Computed values

orthorhombic MgPb2Sn2Se5 (Imm2), neutral point defect Se_{Pb} (site 2 of 2), supercell size: 30 atoms
functional: r2SCAN
mean outward displacement of first-shell atoms from the defect site: 0.059 Å
maximum host-atom displacement Δr_max: 0.482 Å

trigonal Hf3Ta2S5Se5 (P3m1), neutral point defect Cu_{i}, supercell size: 45 atoms
functional: r2SCAN+D3(BJ)
density of electronic states g(E) within roughly 0.4 eV on either side of the Fermi level: 0.354 states/eV per atom

tetragonal Cu8Se (I4/mmm), (100) slab, 11.7 Å thin film
functional: HSE06
remark: doubtful
density of electronic states g(E) within roughly 0.2 eV on either side of the Fermi level: 0.209 states/eV per atom

tetragonal TiPd2Zn (I4/mmm)
functional: r2SCAN+rVV10
remark: doubtful: the average over energy may be far from the value at the Fermi level itself, and can even change the other way
density of electronic states g(E) within roughly 0.4 eV on either side of the Fermi level: 0.703 states/eV per atom

monoclinic Sn2Pt2SSe7 (Cm), 2D sheet, layer count 2
functional: rVV10
remark: doubtful
ionization energy: 5.67 eV

UOs2 (P63/mmc), (10-10) surface, 9.3 Å film
functional: r2SCAN
average nearest-neighbor distance: 2.544 Å
separation of the film's two opposite outermost atomic planes: 7.766 Å
min. internuclear distance: 2.413 Å

monoclinic La3Al4Ge2 (C2/m), point defect Sn_{Ge}, on 1 of 6 sublattice sites
functional: HSEsol
density of electronic states g(E) within roughly 0.4 eV on either side of the Fermi level: 0.294 states/eV per atom

monoclinic V2Cu3Au (Pm)
functional: PBEsol
remark: doubtful
ΔH_mix relative to VAu2 (Cmcm) and VCu2 (Cmcm): -12.54 meV/atom

rhombohedral NaLiMn2Cl6 (R3)
functional: LDA
local orbital moment on the most magnetic species: 0.004 μB
ΔH_mix relative to NaMnCl3 (R-3) and LiMnCl3 (R-3): 4.465 meV/atom
Hill-averaged Poisson ratio: 0.330
isotropic aggregate V_P: 4.474 km/s
v_t (polycrystal): 2.255 km/s
elastic Debye temperature θ_D: 277.6 K

orthorhombic Sr3CoRh2Ir3Ge6 (F222)
functional: vdW-DF-C09
calculated band gap: 0.00 eV

LaRhGeO (P4/nmm), (100) surface, 6.2 Å film
functional: r2SCAN
density of electronic states g(E) within roughly 0.2 eV on either side of the Fermi level: 0.368 states/eV per atom

monoclinic MgFeF4 (C2/c)
functional: PBEsol
largest on-site spin moment: 3.495 μB

tetragonal ScAsTe (P4/nmm), neutral point defect Vac_{Te}, supercell size: 24 atoms
functional: r2SCAN+SOC
remark: doubtful
density of electronic states g(E) within roughly 0.4 eV on either side of the Fermi level: 0.233 states/eV per atom

NaGaAs (C2/m), (001) surface, 21.3 Å film
functional: vdW-DF-C09
electron affinity: 2.29 eV

K2NaNbO4 (I-4), (100) surface, 11.4 Å film
functional: PBEsol
calculated direct gap E_g,dir: 3.321 eV

BiAs3S6 (P21/m), sheet, 2 layers
functional: LDA
ionization energy: 5.15 eV